First-principles data

## amorphous In-Ga-Zn oxide (In:Ga:Zn = 1:1:4), Zn atom (with a share of the trapped electrons; neighbours O at 1.92 and 1.97 Å; nearest metal Zn at 2.39 Å; 1.49 Å from the defect) at an O vacancy (charge 0; the missing O was bonded to 4 Zn; nearest metals Zn at 1.5 Å, Zn at 1.8 Å, Zn at 1.9 Å, Zn at 2.8 Å and Zn at 3.3 Å)
HSE06 ΔSCF on r2SCAN geometries results
remark: not checked against measurements; a learned potential made the glass
Zn 2p core-level shift (CLS) from the mean Zn binding energy in the pristine film: 0.65 eV

## a shorted capacitor of wurtzite Al0.67Sc0.33N (0001) between Al-ended IrAl(001) electrodes, 8 cation planes thick, ordered alloy with zigzag chains of the rarer cation, CsCl-type IrAl strained to fit the film, abrupt single-domain model
RPBE on r2SCAN+rVV10 geometries results
remark: not checked against measurements; the electrode is strained by up to 5.7%; a band edge may be pinned at the Fermi level
internal electric field along the film normal (positive along the polarization): 6.5 MV/cm

## amorphous Al₂O₃ surface with an OH density of 7.2 nm⁻², reaction [C6H13S]* + MoO2Cl2 → Cl* + [C6H13S]MoO2Cl at a full inhibitor layer of hexanethiol (bound by HexSH + OH* → C6H13S* + H2O; 4.5 per nm²), less one molecule per cell,, lateral cell area: 1.11 nm²
rev-vdW-DF2//r2SCAN+rVV10 results
remark: not checked against measurements; one patch of a glass that a learned potential made; the separated products may be too high; the slab has a lower form
reaction energy from the separated reactants to the separated products: 0.31 eV

## a-InZnO (In:Zn = 1:1), O atom (bonded to 2 In and 2 Zn; 3.31 Å from the defect) at an O vacancy (charge +2; the missing O was bonded to 1 In and 3 Zn; nearest metals Zn at 2.0 Å, Zn at 2.2 Å, Zn at 2.5 Å, In at 2.6 Å and Zn at 3.4 Å)
HSE06 on r2SCAN geometries results
remark: such values missed their lab check; a learned potential made the glass
¹⁷O C_Q: -2.68 MHz

## Mo (space group Im-3m), Ar trapped at a vacancy, Ar next to 14 Mo, including the vacancy's formation, Ar taken from Ar gas
r2SCAN+rVV10 on rescaled r2SCAN geometries results
remark: not checked against measurements
solution energy without ZPE correction: 8.35 eV
impurity solution energy after r2SCAN zero-point correction: 8.38 eV

## gaseous TeOCl2, name: dichlorooxotellurium
ωB97M-V without VV10//ωB97X-D3(BJ) results
permanent dipole moment: 3.40 D

## amorphous indium gallium zinc oxide with an atomic ratio of In:Ga:Zn = 2:1:1, O atom (bonded to 2 In and 2 Zn at 1.99 to 2.17 Å), quenched structure 5, no defects
HSE06 on r2SCAN geometries results
remark: such values missed their lab check; a learned potential made the glass
¹⁷O C_Q: 2.31 MHz

## lithium–iron neutral-atom pair in isolation, lowest state found, E(AB) − E(A) − E(B)
scalar-relativistic ωB97M-V results
remark: not checked against measurements
interaction potential at an internuclear distance of 0.7 Å: 62.41 eV
interaction potential at an internuclear distance of 0.8 Å: 36.98 eV
interaction potential at an internuclear distance of 0.9 Å: 22.24 eV
interaction potential at an internuclear distance of 1 Å: 13.92 eV
interaction potential at an internuclear distance of 1.1 Å: 8.950 eV
interaction potential at an internuclear distance of 1.2 Å: 5.841 eV

## amorphous SiBCN with 8% H (modelled as Si28B24N54C8H10), reaction B-N + HF → B-F + H-N of one molecule with one B-N bond, at one 1.45 Å bond picked for a low transition state and for a low product, with the attacked B bonded to 3 N, and the leaving N to 1 H and 2 B at angles of 104° and 118° to the bond
r2SCAN+rVV10 results
remark: the glass is a bond-switching model; this glass's gap and easiest reactions may be those of defects; the highest of 2 saddles; the attacked bond doesn't fully break
zero-point energy (ZPE) contribution to the transition state energy, referenced to the isolated molecule and the empty glass: 0.04 eV

## first transition state in the aqueous cleavage of the Si-C bond of Si(OH)3-CH2OH (a cluster model of a low-k film, as made or after a plasma) by F⁻, 3 further explicit waters, etchant at 1 mol/L, associative path; at this point: Si-F forms
B3LYP-D4/C-PCM results
d(Si–C) for the bond to the leaving group: 1.891 Å
imaginary-mode frequency νi (magnitude): 144 cm⁻¹
interatomic distance r(Si-F) for the developing bond: 2.150 Å
entering group–reaction centre–leaving group angle: 85 degrees

## Si0.5Ge0.5(100)-(2×1), with one Cl on each dimer atom, BCl3 adsorbed, 1.22 nm² cell, gas at 10 Pa
transition-state theory on HSE06-D3(BJ)//r2SCAN+rVV10 results
remark: not checked against measurements; one random arrangement of the alloy
log10 of the equilibrium fractional coverage of the molecular (non-dissociated) precursor state at 250 °C, ignoring its reactions: -9.1

## (0001) surface of β-Si₃N₄ covered by 6.0 NH₂ and 6.0 NH per nm², reaction N-Hf(NMe2)3* + NH3 → N-Hf(NH2)(NMe2)2* + HNMe2 (co-reactant's ligand exchange; following N-H* + Hf(NMe2)4 → N-Hf(NMe2)3* + HNMe2; the grafted Hf is bonded to one NH and one NH2 of the surface), 1.50 nm² slab cell
transition-state theory on ωB97M-V//r2SCAN+rVV10 results
remark: r2SCAN+rVV10 missed its lab check on barriers
lg(r/s⁻¹) per free surface site, gas → TS, 1 Torr, 100 °C: -2.1
lg(r/s⁻¹) per free surface site, gas → TS, 1 Torr, 200 °C: -1.2
lg(r/s⁻¹) per free surface site, gas → TS, 1 Torr, 300 °C: -0.6
lg(r/s⁻¹) per free surface site, gas → TS, 1 Torr, 400 °C: -0.2
log10 k (s⁻¹) for barrier crossing from the adsorbed state, 100 °C: 0.7
log10 k (s⁻¹) for barrier crossing from the adsorbed state, 200 °C: 3.3

## baddeleyite-type HfO₂, Ca_{Hf} center
r2SCAN with HSE06 band edges + a polaron self-interaction correction results
remark: a charge may not be stable
zero-phonon line (ZPL) for electron capture at q = -1: 4.50 eV
Franck-Condon shift dFC for capture of an electron by a center of charge -1: 1.38 eV
mean phonon energy of the q → q − 1 electron-capture transition with q = -1: 61 meV
Huang–Rhys factor (lower bound) for electron capture in the -1 charge state: 22.7
classical ΔEb for nonradiative electron capture at charge -1: 1.76 eV
PL FWHM (300 K, electron capture, initial charge -1): 0.75 eV

## wet-etch reaction in which aqueous HF₂⁻ cleaves the P-O bond of PO(OH)₂-OPO(OH)₂ (a molecular model of phosphosilicate glass), 3 additional explicit water molecules, 1 M etchant, associative mechanism
B3LYP-D4/C-PCM results
remark: this method missed its lab check
Gibbs free energy increase at 25 °C between the two points that define the ωB97M-V barrier: 108.8 kJ/mol

## monoclinic Ga₂O₃, substitutional Tc impurity at the Ga site, Ga site type: 4 × O at mean 1.84 Å, spin polarization 1 μB at q = +3 and 2 μB at q = +2, metastable minimum used for q = +2
DFT-r2SCAN results
remark: this method missed its lab check
triple donor level (2+/3+) above Ev: 0.38 eV
triple donor level (2+/3+) below Ec: 2.64 eV

## OH-terminated amorphous InGaZnO₄ (6.9 OH nm⁻²), surface Ga atom (bonded to 4 O; 4.7 Å below the adsorbate-free surface's top heavy atom) beside the adsorbed product of the step O-Mg(C5H5)* + H2O → O-Mg(OH)* + CpH (earlier: MgCp2 binds at O-H and loses Cp as CpH), surface coverage 0.86 nm⁻²
r2SCAN+rVV10 results
remark: one small patch, and a learned potential made the glass; the surface is metastable, as it has a lower form; the product may have lower forms
distance from Ga to its nearest bonded O neighbour: 1.87 Å
maximum Ga–O bond length: 1.89 Å